Relaxed structures from a DFT study of a free-standing (100) film of 6 cation layers cut from cubic (fluorite, Fm-3m) CeO2; with 1 × (O replaced by 2 F) on each face per 29 Å² cell

They can include metastable forms, forms that only their symmetry keeps from distorting, and reference structures, such as a clean host or a free molecule. Many lattices were held, and may come from another functional. Learned potentials proposed many of the starting structures, and made any amorphous part.

A film (12 Ce, 4 F and 22 O atoms), relaxed in r2SCAN+rVV10:
38
Lattice="5.4268 0 0 0 5.4268 0 0 0 29.9" pbc="T T F"
F 3.709 1.025 6.985
F 1.674 4.416 6.985
O 0.923 1.774 7.194
Ce 0.048 0.14 8.16
Ce 2.557 2.649 8.161
O 4.037 4.088 9.263
O 1.401 1.296 9.62
O 4.102 1.377 9.572
O 1.32 4.022 9.572
Ce 5.421 2.704 10.88
Ce 2.734 5.39 10.871
O 4.078 4.046 12.16
O 1.359 1.339 12.266
O 4.072 1.331 12.255
O 1.367 4.052 12.255
Ce 2.71 2.683 13.593
Ce 0.015 5.415 13.593
O 4.076 1.337 14.95
O 1.363 4.048 14.95
O 4.076 4.05 14.916
O 1.363 1.335 14.984
Ce 5.424 2.702 16.307
Ce 2.728 5.398 16.306
O 4.081 1.333 17.644
O 4.073 4.047 17.634
O 1.358 4.055 17.644
O 1.366 1.34 17.739
Ce 2.708 2.684 19.02
Ce 0.022 5.425 19.029
O 4.036 1.367 20.328
O 1.39 4.013 20.327
O 4.115 4.092 20.279
O 1.325 1.302 20.636
Ce 5.272 2.741 21.739
Ce 2.764 5.25 21.739
O 3.64 3.618 22.706
F 4.387 0.976 22.915
F 0.997 4.366 22.914

A film (12 Ce, 4 F and 22 O atoms), relaxed in r2SCAN+rVV10:
38
Lattice="5.4268 0 0 0 5.4268 0 0 0 30.1" pbc="T T F"
F 1.347 4.056 7.016
F 1.341 1.342 7.142
O 4.06 4.051 7.298
Ce 2.696 2.81 8.314
Ce 5.42 5.295 8.314
O 4.057 1.339 9.417
O 1.344 4.051 9.649
O 1.344 1.338 9.775
O 4.057 4.052 9.85
Ce 5.422 2.679 11.045
Ce 2.692 5.425 11.045
O 4.057 1.338 12.31
O 1.343 4.052 12.366
O 1.344 1.338 12.461
O 4.057 4.052 12.479
Ce 2.7 2.703 13.764
Ce 5.414 5.401 13.764
O 4.057 1.338 15.072
O 1.343 4.052 15.091
O 4.056 4.051 15.149
O 1.343 1.339 15.173
Ce 5.406 2.703 16.479
Ce 2.708 5.402 16.479
O 4.054 1.343 17.795
O 1.347 4.048 17.801
O 4.06 4.055 17.829
O 1.342 1.337 17.923
Ce 2.687 2.683 19.201
Ce 5.424 5.419 19.19
O 4.099 1.313 20.49
O 4.019 4.013 20.459
O 1.32 4.095 20.493
O 1.384 1.379 20.819
Ce 5.375 2.86 21.912
Ce 2.866 5.368 21.911
O 4.502 4.497 22.878
F 3.748 1.711 23.082
F 1.716 3.743 23.084
